Computed values

Crystal	Symmetry	Case	Theory	Result
W3MnB4	Pmm2	nonmagnetic calculation	r²SCAN	bulk elastic modulus 345 GPa
Mg2Ni3Si5	Ibam	nonmagnetic calculation	r²SCAN	E_f -0.3 eV atom⁻¹
VWCl6	P-31m	-	r2SCAN+U+rVV10	mass density 3.77 g/cm3; formation energy with respect to competing phases 54 meV/atom
Rb4NiO2I3	P-1	-	r²SCAN	calculated Eg^dir 0.83 eV
NiS2O7	C2	-	r2SCAN+U	E_f -1.4 eV atom⁻¹
HfOsAs	P-62m	-	r²SCAN	mass density 15.11 g/cm3; formation energy with respect to competing phases 147 meV/atom; atomisation energy per atom 6.40 eV atom⁻¹; DOS at EF 0.62 per eV per atom
rubidium hexafluoroiridate(V) (RbIrF6)	R-3m	-	r²SCAN	E_f -2.1 eV atom⁻¹
LiMoF4	I4_1md	transition: Néel	r2SCAN+U fit to orders	Curie-Weiss temperature from energy mapping -3 K; spin-wave bandwidth (total-energy mapping method) 1 meV; magnon velocity from energy mapping 0.2 km/s
Na2SnB3	R-3m	-	r²SCAN	mass density 3.17 g/cm3; formation energy with respect to competing phases 96 meV/atom; atomisation energy per atom 4.07 eV atom⁻¹
KAgF2	Fd-3m	-	r²SCAN	cell volume per atom 17 Å³/atom
Hg3F2	I4/mmm	-	r2SCAN+D4	net magnetic moment μ 0.0 Bohr magnetons per atom
K2NaInBi2	Ibam	-	r2SCAN+rVV10	modulus of rigidity (G) 10 GPa; modulus of elasticity 26 GPa
BaCaZr2O6	Cmcm	-	r²SCAN	cell volume per atom 14 Å³/atom
β-lithium phosphate	-	-	derived from r2SCAN and from AFQMC on cohesion (with the RPA's size correction)	cohesive energy density (CED) by auxiliary-field QMC 0.528 eV/Å³
europium(II) phosphate (Eu3(PO4)2)	P-3m1	-	r2SCAN+U, with Eu²⁺ and U = 5 eV	r2SCAN+U bandgap with 4f electrons treated as valence 3.24 eV
CaV2O5	Pmmn	-	r2SCAN+U	mass density 3.69 g/cm3; formation energy with respect to competing phases -17 meV/atom